BiSb3Se6, neutral Se vacancy (site 4 of 6) in a sheet, 20-atom cell; GGA-PBEsol; distance between the outermost atomic planes: 6.859 angstrom; average outward relaxation of the first-neighbor shell around the defect: -0.131 angstrom; largest atomic shift in the host crystal: 0.259 angstrom
cubic gallium arsenide (110), 4.1-Å-thick slab; DFT-LDA; VBM depth below vacuum: 5.38 eV [observed: ionisation energy = 5.49 eV ((110) face, photothreshold)]
monoclinic Ge2 O6 Ti1 in C2; r2SCAN meta-GGA; formation energy: -2.23 eV/atom
rock-salt lutetium monoselenide in Fm-3m, Lu-site Zr, 1 of 16 replaced; GGA-PBEsol (remark: doubtful: it includes the strain energy of another functional's geometry); energy of substitution: 0.91 eV